Crystal; Method; Remark; n-type barrier height [eV]; p-type barrier height [eV]
Fm-3m Pd(111) on P42/mnm MgSb2O6(100), fit 2; r²SCAN+rVV10 with HSE06 band edges; this method failed a lab check: a barrier's change between two metals on one substrate; 0.645; 2.63
film of cubic HfN (100) on c-BN (100); r²SCAN+rVV10 with HSE06 band edges; this method failed a lab check: a barrier's change between two metals on one substrate; 2.11; 3.68